Simulation summary

[r²SCAN+rVV10] one adsorbed Sn atom on the bare (110) surface of InAs: minimum adatom–As distance at the TS of the lowest-barrier hop = 2.77 Å, zTS − z_top(clean) for the lowest-barrier hop = 1.48 Å, QTAIM (Bader) charge at the saddle point of the lowest-barrier hop = 0.33 e, absolute Hirshfeld spin moment of the adatom at the saddle point of the easiest hop = 0.05 μB
[r²SCAN-D4//ωB97X-D3(BJ)] gas-phase reaction Al(CH3)2F + HF → Al(CH3)F2 + CH4: ΔH of reaction at 298 K = -190.5 kJ mol⁻¹
[r²SCAN ΔSCF on r²SCAN+rVV10 geometries] α-cristobalite SiO2 (101) with silanol number αOH = 4.9 nm⁻² (single silanols), F atom (in a molecule with no bond to the surface; bonded to I; F-I 1.83 Å) of intact adsorbed IF5, θ = 0.61 nm⁻² (remark: its lab check passed, but had no case like this; less sure, as electrons probably drifted into a level that the hole pulls down): F 1s binding energy (referenced to the vacuum level of the adsorbate-free surface, calibrated to one measured line) = 692.70 eV
[LAK on r²SCAN geometries] amorphous phase of In-Ga-Zn-O with 1:3:6 cation stoichiometry, Zn atom (bonded to 4 O and 1 H; to 4 O without the defect; 1.84 Å from the defect) at an O vacancy with one H 3.7 Å away (charge -1; as H on metal; the missing O was bonded to 1 Ga and 3 Zn; the metals nearest to the vacant site are Ga at 1.3 Å, Ga at 1.7 Å, Zn at 2.3 Å, Zn at 3.3 Å and Zn at 3.4 Å) (remark: such values missed their lab check; a learned potential made the glass; metals trap two of the electrons, and in HSE06 such forms are almost never as stable as charge +1): zinc-67 quadrupolar coupling C_Q = 24.0 MHz
[DFT-r2SCAN] Ni substituting for Ti at the (131) twin boundary in C54 TiSi2, 1.37 solute atoms per nm², with a the shortest axis and c the longest: closest Ni-Si approach = 2.34 Å, closest Ni-Ti approach = 2.93 Å, Bader partial charge on the Ni solute = -0.35 e, Δδn (normal expansion, relative to clean GB) = 0.01 Å
[rev-vdW-DF2] reaction Ir(EtCp)(cod)* → Ir(cyclo[CCH2CH2CHCHCH2CH2CH])(EtCp)* + H* on Ir(211) precovered with 7.7 O per nm², 1.82 nm² cell, cod: 1,5-cyclooctadiene (remark: this method missed its lab check on clean surfaces' barriers; the barrier may be too high, as the path starts above the reactants' lowest state): forward activation barrier from the adsorbed reactant = 2.09 eV
[DFT-r2SCAN] monoclinic HfO2 [P21/c], La on Hf's site next to interstitial F, charge -2, atom: Hf with 7 O at 2.00 to 2.32 Å and 1 F at 2.24 Å, 2.2 Å from the defect: ground-state partial charge on hafnium from Bader analysis = 2.65 e, change in Hf Bader charge relative to the perfect crystal = 0.00 e
[RPBE//rev-vdW-DF2] reaction Hf(N(CH3)2)3Cp(NH)* → Hf(HN(CH3)2)(N(CH3)2)2CpN* on Hf/N-terminated HfN(100): forward activation barrier from the adsorbed reactant = 1.95 eV
[DFT-HSE06] α-Al2O3, substitutional hafnium impurity at the aluminum site next to a substitutional silicon impurity at the aluminum site, charge -1, spin 1/2, about C3 symmetry, nucleus: O with 4 Al at 1.83 to 1.99 Å, 4.14 Å from the atom with the most spin, mean of 3 alike (remark: this charge is never the stable one): principal component of A(¹⁷O) with the smallest absolute value = -5.11 MHz, principal component of A(¹⁷O) with the second-largest magnitude = -5.14 MHz, principal component of A(¹⁷O) with the largest absolute value = -6.60 MHz, core contribution to the ¹⁷O Fermi contact term = 0.19 MHz
[HSE06 on r²SCAN geometries] Si [Fd-3m], interstitial Ga at the Lomer edge dislocation, Burgers vector 1/2⟨110⟩, line along ⟨110⟩, glide plane (001), core structure: 5/7 ring, one defect per 15.4 Å of line (remark: the same calculation in r2SCAN missed its lab check; the crystal between the cell's cores is strongly sheared): Eb to the dislocation (q = +1, Eb > 0 attractive) = 1.49 eV
[r²SCAN+rVV10//rev-vdW-DF2] the reaction Ti(CH3)Cl3* → Ti(CH2)Cl3* + H* on Al-terminated γ-TiAl(110) precovered with 8.8 CH3 per nm², 1.37 nm² cell (remark: the same calculation in rev-vdW-DF2 missed its lab check on clean surfaces' barriers; the layer has a lower arrangement that the search missed; the surface itself rearranges; the search may have missed a lower arrangement of the layer; may include a further rebuilding of the surface; the layer is metastable; any barrier to entering the layer is left out; only an estimate, as no saddle converged; the slab's lower magnetic state isn't used): Ea,app (from the gas-phase reactant) = -0.18 eV
[LAK on r²SCAN geometries] Pb-doped ZnO (P63mc, 1.39% of Zn sites substituted, 5.9×10²⁰ cm⁻³), without spin-orbit coupling, periodic arrangement of neutral dopant atoms, undoped bulk r2SCAN cell dimensions (remark: not checked against measurements; one dopant per cell can't show mixed charge states): number of mobile carriers per dopant in the bands of the host = 0.00
[PBEsol (partly with r²SCAN force constants) + T-matrix] β-Ga2O3, substitutional nitrogen impurity at the oxygen site, O site (CN = 3, incl. 2 Ga_tet), net charge +1, relaxed geometry with off-site N (remark: not checked against measurements; the defect's scattering is probably a little low; a charged defect's resonance can depend on the cell's size): lowest resonant phonon-scattering frequency, sharp or broad, from the scattering phase shifts = 3.8 THz
[DFT-r2SCAN] a Si vacancy near the interface of HfO2/SiO2 on Si0.75Ge0.25(001) strained to Si, 3.1 Å into the Si0.75Ge0.25 from interface 4, the lower (001) face of Si0.75Ge0.25 against SiO2, at a site bonded to 2 Ge + 2 Si (remark: one site in one model; one charge is only metastable; a nearby site is lower; a lower state of another sort isn't counted; not converged with the cell's size; the same calculation in HSE06 missed its lab check): E(+1/0) − EV, with EV of Si0.75Ge0.25 = -0.10 eV
[DFT-r2SCAN] V_As near the Al0.25Ga0.75As/GaAs(001) interface, with the Al0.25Ga0.75As pseudomorphic, 9.2 Å inside the GaAs layer from interface no. 1, 4-fold Ga coordination (remark: one site in one model; the defect moves or rebonds away from this site; not converged with the cell's size; the same calculation in HSE06 missed its lab check): E(-1/-3) − EV, with EV of GaAs = 0.62 eV
[r²SCAN molecular dynamics] clean (100) surface of TiN, one impact of a neutral 25 eV Xe atom, along the surface normal, targeted 0.1 Å off the highest Ti atom, path 0.10 Å from Ti (0.2 Å deep) and 0.10 Å from N (2.2 Å deep), 0 K slab, depth zero at the host's highest atom, positive downward (remark: one trajectory, not a mean): shortest projectile–atom distance in the 61.8 fs snapshot = 2.16 Å, shortest projectile–atom distance in the 102.6 fs snapshot = 2.32 Å, shortest projectile–atom distance in the 157.2 fs snapshot = 2.75 Å, shortest projectile–atom distance in the 177 fs snapshot = 2.83 Å, shortest projectile–atom distance in the 196.6 fs snapshot = 3.19 Å, shortest projectile–atom distance in the 234.9 fs snapshot = 4.47 Å